Simulation summary

[rev-vdW-DF2] AlI3* on Al-terminated θ-CuAl2(001) with 6.8 I* per nm² already present, cell cross-section 1.46 nm^2 (remark: the surface itself rearranges): maximum Al-I bond length within the adsorbate = 2.48 Å